DFT results

Formula  Space group  System  Theory  Result
Cu2AlGaTe4  Pc  2 + 2 superlattice  hybrid DFT (HSE06)  mean separation ⟨d⟩ between gallium and its 4 closest neighbors 2.642 Å; mean separation ⟨d⟩ between aluminum and its 4 closest neighbors 2.633 Å
ScNbO4  P21212  -  RPA@r²SCAN  formation energy -3.2 eV per atom
nickel tin bismuth antimonide NiSnBiSb  No. 6  superlattice with a 1 + 1 repeat  MACE-MPA-0 (machine-learned potential)  G_Hill 8.85 GPa; modulus of elasticity (Hill average) 24.94 GPa; Poisson's ratio (Hill) 0.409; polycrystalline longitudinal elastic wave velocity vl 2.867 km s⁻¹; S-wave velocity of the polycrystalline material 1.126 km s⁻¹; Debye temperature from elastic wave velocities 122.0 K
Hf4C3S  Cmmm  -  SevenNet-0 (machine-learned potential)  mean atomic volume 14 Å3/atom